With r²SCAN, we obtain for the tetragonal polymorph of HfO2 (P42/nmc) with cerium replacing 12.5% of the host cations (in-plane lattice fixed to the polar phase's (111) plane at 0% biaxial strain, most stable orientation of this phase, one Hf28Ce4O64 special quasirandom structure) (remark: the same calculation in r2SCAN+rVV10 missed its lab check; the tetragonal cell is distorted, and is tetragonal only on average) a relative energy (polar Pca2_1 film = 0) of 44.8 meV per formula unit. Calculations on tetragonal (P42/nmc) Hf0.5Zr0.5O2 with Zn on 3.12% of the cation sites and compensating vacancies on 1.56% of the O sites (clamped to the polar phase's (111) plane at +2% biaxial strain, in its own lowest orientation, one quasi-random Zr16Hf15ZnO63 cell) with LDA (remark: the same calculation in r2SCAN+rVV10 missed its lab check; the tetragonal cell is distorted, and is tetragonal only on average) yield a relative energy (polar Pca2_1 film = 0) of 1.8 meV per formula unit. With r2SCAN+rVV10, we obtain for antipolar orthorhombic (Pbca) HfO2 with Be on 3.12% of the cation sites and compensating vacancies on 1.56% of the O sites (clamped to the polar phase's (001) plane at 0% biaxial strain, in its own lowest orientation, one quasi-random Hf31BeO63 cell) (remark: not checked against measurements) a relative energy (polar Pca2_1 film = 0) of -11.5 meV per formula unit. Calculations on monoclinic P21/c HfO2 doped with 6.25% Sn on the cation sites (in-plane lattice fixed to the polar phase's (111) plane at +2% biaxial strain, most stable orientation of this phase, one Hf30Sn2O64 special quasirandom structure) with LDA (remark: not checked against measurements) yield a relative energy (polar Pca2_1 film = 0) of -11.3 meV per formula unit.